Simulation summary

Within optB88-vdW//r2SCAN+rVV10, the reaction Hf(MeCp)2Me2 → C14H19Hf* + H* (by C-H scission; Hf(MeCp)2Me2 = dimethylbis(methylcyclopentadienyl)hafnium) at a full inhibitor layer of aniline (bound by aniline → C6H6N* + ½ H2; 2.0 per nm²), less one molecule per cell, on bare W(110) (1.48 nm² cell) (remark: not checked against measurements) is found to have a final-state energy with products adsorbed, relative to reactants at infinite separation of -1.68 eV.
The reaction Si-C + H2 → Si-H + H-C of one molecule with one Si-C bond in amorphous silicon oxycarbide with 9% C and no H (modelled as Si42C10O64) (at one 1.89 Å bond picked as typical, with the attacked Si bonded to 2 O and 2 C, and the leaving C to 4 Si at angles of 84°, 103° and 112° to the bond) was studied in r2SCAN+rVV10 (remark: this method missed its lab check on reaction energies; the glass is a bond-switching model), where its overall reaction energy from the free gas molecule and guest-free glass to the product (negative if downhill) equals 0.66 eV.
the reaction Ni(cyclo[C(CHCH3)CHCHCHCH])* → Ni* + cyclo[C(CHCH3)CHCHCHCH]* on Ni/Si-terminated NiSi(111) was studied in RPBE//rev-vdW-DF2 (remark: this method puts whole depositions too far uphill), where its reaction energy with each species adsorbed separately equals 0.53 eV.
Cp(ads) + O(ads) → cyclo[CCHCHCHCH](ads) + OH(ads) on the Mo(110) surface was studied in RPBE//rev-vdW-DF2 (remark: not checked against measurements), where its reaction energy with each species adsorbed separately equals 0.83 eV.
Within rev-vdW-DF2, CH3F* dissociation to CH3* + F* over ε-TaN(10-11) with N termination (remark: not checked against measurements) is found to have a reaction energy with each species adsorbed separately of -2.94 eV.
The reaction O-H* + Hf(NMe2)4 → O-Hf(NMe2)3* + HNMe2 (first ligand exchange) on TiN(111), with a full layer of O in the places of the next N, and H on one O in three (0.93 nm² cell) was studied in RPBE//r2SCAN+rVV10 (remark: not checked against measurements), where its energy of the separated products relative to the separated reactants, at the best site found equals -0.30 eV.
Within rev-vdW-DF2//r2SCAN+rVV10, the reaction Hf(NEtMe)4 → C12H31HfN4* + H* (by C-H scission; Hf(NEtMe)4 = tetrakis(ethylmethylamido)hafnium) at a full inhibitor layer of pyridine (bound by pyridine → C5H4N* + ½ H2; 4.7 per nm²) on pristine Cu(111) (1.48 nm² cell) (remark: not checked against measurements; the inhibitors move aside, over an unknown barrier) is found to have a final-state energy with products adsorbed, relative to reactants at infinite separation of 1.85 eV.
the dissociation of adsorbed RuO(Me-amd) into adsorbed RuO and adsorbed Me-amd on Ru(10-11) (Me-amd: N,N'-dimethylacetamidinate) was studied in optB88-vdW//rev-vdW-DF2 (remark: this method puts whole depositions too far uphill), where its reaction energy with each species adsorbed separately equals -0.01 eV.
the reaction HI* + O* → OH* + I* on Si-terminated NiSi2(111) was studied in optB88-vdW//rev-vdW-DF2 (remark: not checked against measurements), where its reaction energy with each species adsorbed separately equals -2.11 eV.
the reaction Al(CH3)F* → Al(CH3)* + F* on Al-terminated Al3Ta(110) was studied in optB88-vdW//rev-vdW-DF2 (remark: this method puts whole depositions too far uphill), where its reaction energy with each species adsorbed separately equals 0.69 eV.
Within rev-vdW-DF2//r2SCAN+rVV10, the reaction N-H* + Mo(NMe2)4 → N-Mo(NMe2)3* + HNMe2 (Mo(NMe2)4 = tetrakis(dimethylamido)molybdenum) at a full inhibitor layer of acetic acid (bound by AcOH + NH2* → C2H3O2* + NH3; 4.3 per nm²), less one molecule per cell, on amorphous Si3N4 with 4.3×10¹⁴ cm⁻² NH2 and 4.3×10¹⁴ cm⁻² NH (1.16 nm² cell) (remark: not checked against measurements; its edge-sharing tetrahedra may be unusually reactive; its electronic state is in doubt; one patch of a glass that a learned potential made; the slab has a lower form) is found to have a final-state energy with products adsorbed, relative to reactants at infinite separation of 0.13 eV.
Within RPBE//rev-vdW-DF2, CN* → C* + N* on N-precovered Rh(111) (6.0 N/nm²) (1.01 nm² cell) (remark: not checked against measurements; the layer rearranges into a lower form than its reference; the layer has a lower arrangement that the search missed) is found to have a reaction energy with each species adsorbed separately of 0.84 eV.